Simulation summary

## H-covered Si(001)-(2×1) with rebonded SB step edges, apart from the reacting sites, reaction CH3* + H* → CH4(g) (recombinative desorption) at two neighbouring rebonded atoms at a step's foot (Si-CH3 and Si-H), A = 4.73 nm² per surface cell
r2SCAN+rVV10 results
ΔZPE‡: -0.12 eV